Calculated properties

orthorhombic Cs2HgIBr3 (space group No. 71) was studied in mBEEF, where its volume equals 44.0 Å³ per atom.

Within DFT (r2SCAN), triclinic KSnS3 (space group No. 2) is found to have an energy of formation of -0.83 eV per atom.

HfSnS2Te2 (space group P3m1) was studied in r²SCAN+rVV10, where its energy of formation equals -0.84 eV per atom.

PtPd2 (space group P-3m1) was studied in DFT (r2SCAN), where its density of states within about 0.2 eV of the Fermi level equals 1.883 states/eV per atom, its mean Fermi velocity equals 3.062 10⁵ m/s, its Drude plasma energy (mean over directions) equals 7.195 eV, its Drude plasma energy (in the basal plane) equals 7.322 eV, its Drude plasma energy (along c) equals 6.933 eV and its resistivity times mean free path, ρλ (mean over directions) equals 4.876 10⁻¹⁶ Ω m².